formula & space group & theory & volume [Å³ per atom] \\
\hline
PtNiCuAl3 & #99 & rev-vdW-DF2 & 13.2 \\